Calculated properties

[RPBE-D3//r2SCAN+rVV10] HfCp(NMe2)3 adsorbed on β-Si3N4(0001) with 6.0 NH2 and 6.0 NH per nm², molecular adsorption, coverage 0.67 nm⁻² (remark: not checked against measurements): adsorption energy, negative when adsorption is favourable = -0.78 eV
[rev-vdW-DF2] EtCpH on Co(0001), EtCpH: 1-ethylcyclopentadiene: minimum adsorbate–surface C–Co distance = 2.02 Å, longest intra-adsorbate C-C bond length = 1.53 Å